Calculated properties

| crystal | symmetry | case | theory | DOS within ~0.2 eV of E_F [states/eV per atom] | spin polarization ratio near the Fermi energy [%] | largest atomic spin magnetic moment [μB] |
|---|---|---|---|---|---|---|
| tetragonal Ni4Rh | I4/m, tetragonal | (101) face, 9.0 Å thick film | optB88-vdW | 1.677 | -55.75 | 0.780 |